{"formula": "amorphous In-Ga-Zn oxide (In:Ga:Zn = 10:1:1)", "case": "O atom (bonded to 4 In; 3.87 Å from the defect) at an O vacancy holding two H (charge 0; as two H on metals; the missing O was bonded to 3 In and 1 Ga; nearest metals Ga at 1.8 Å, In at 2.3 Å, In at 2.4 Å, In at 2.5 Å and In at 3.6 Å)", "xc": "r2SCAN meta-GGA", "remark": "not checked against measurements; a learned potential made the glass; includes a lasting rearrangement of the glass; with the core hole its sign may differ", "O 1s BE shift (initial state only) vs. mean O BE of the defect-free film [eV]": -0.15, "initial-state oxygen 1s core-electron binding energy minus that of the same atom without the defect [eV]": -0.10}
{"formula": "non-crystalline In-Zn oxide of metal composition In:Zn = 1:3", "case": "O atom (bonded to 2 In and 2 Zn; 3.50 Å from the defect) at an O vacancy (charge 0; the missing O was bonded to 3 In and 1 Zn; nearest metals In at 1.8 Å, In at 2.0 Å, Zn at 2.5 Å, In at 2.7 Å and In at 3.5 Å)", "xc": "r2SCAN meta-GGA", "remark": "not checked against measurements; a learned potential made the glass; it may ionize in a larger cell; with the core hole its sign may differ", "O 1s BE shift (initial state only) vs. mean O BE of the defect-free film [eV]": -0.31, "initial-state oxygen 1s core-electron binding energy minus that of the same atom without the defect [eV]": -0.16}